{"compound": "cubic CaF2", "space_group": "Fm-3m", "system": "(111) surface, slab thickness = 6.4 Å", "method": "PET-MAD-S 1.6 (machine-learned potential)", "surface energy σ [J m-2]": 0.50, "lab value": "surface energy 0.45 J/m² ((111) face, 298 K)"}
{"compound": "rhombohedral BiSbTe3", "space_group": "R3m", "system": "free-standing 2D crystal, 1L", "method": "PBE+D3(BJ)", "conduction band minimum below the vacuum level [eV]": 4.27}
{"compound": "rhombohedral BiRuAl2O6", "space_group": "R3", "method": "TPSS", "remark": "doubtful", "near-Fermi-level density of states (DOS, window half-width ≈ 0.4 eV) [states/eV per atom]": 0.343, "electron spin polarization in an energy window around E_F [%]": -80.95}
{"compound": "orthorhombic AlInGa4N6", "space_group": "Cmm2", "method": "HSE06@PBE", "calculated electronic band gap [eV]": 1.66}
{"compound": "Ca3Au", "space_group": "Pnma", "system": "(010) surface, 9.7 Å film", "method": "DFT-r2SCAN", "avg. NN distance r_NN [Å]": 3.007, "z_max − z_min of the slab's atomic positions [Å]": 8.304, "shortest interatomic distance d_min [Å]": 3.004}
{"compound": "hcp Tb", "method": "DFT-r2SCAN", "calculated electronic band gap [eV]": 0.00, "lab value": "band gap 0 eV (a metal, no gap)"}
{"compound": "orthorhombic Ti2PtPdSi2", "space_group": "Pmn21", "system": "(100) surface, slab thickness = 5.7 Å", "method": "MACE-MPA-0 (machine-learned potential)", "surface energy σ [J m-2]": 2.09}
{"compound": "monoclinic HfTiO4", "space_group": "C2", "method": "DFT-PBEsol", "remark": "doubtful", "shortest interatomic distance d_min [Å]": 1.880}
{"compound": "AlN", "system": "free-standing 2D crystal", "method": "DFT-PBEsol", "conduction band minimum below the vacuum level [eV]": 2.46}
{"compound": "cubic YSn3", "space_group": "Pm-3m", "system": "(111) surface, slab thickness = 13.3 Å", "method": "r²SCAN+rVV10", "remark": "doubtful", "near-Fermi-level density of states (DOS, window half-width ≈ 0.2 eV) [states/eV per atom]": 0.426}
{"compound": "hexagonal NbSeTe", "space_group": "P63mc", "system": "free-standing 2D crystal, 1L", "method": "rev-vdW-DF2", "E_form [eV per atom]": -0.55}
{"compound": "trigonal NbWSe4", "space_group": "P-3m1", "method": "GFN1-xTB (tight binding)", "near-Fermi-level density of states (DOS, window half-width ≈ 0.4 eV) [states/eV per atom]": 0.545}
{"compound": "Ga2AlAsSb2", "space_group": "Imm2", "system": "(100) surface, 4.3 Å film", "method": "DFT-PBE", "avg. NN distance r_NN [Å]": 2.548, "z_max − z_min of the slab's atomic positions [Å]": 3.730, "shortest interatomic distance d_min [Å]": 2.418}
{"compound": "orthorhombic ZrTiNbN3", "space_group": "Imm2", "method": "DFT-PBE", "E_form [eV per atom]": -1.48}
{"compound": "Ga", "system": "(0001) film, about 12 Å thick", "method": "vdW-DF2", "near-Fermi-level density of states (DOS, window half-width ≈ 0.2 eV) [states/eV per atom]": 0.513}
{"compound": "monoclinic NaCuO2", "space_group": "C2/m", "system": "point defect Ag_Cu, 1-in-6 replacement", "method": "PBE+D3(BJ)", "remark": "doubtful: it includes the strain energy of another functional's geometry", "substitution energy [eV]": 1.40}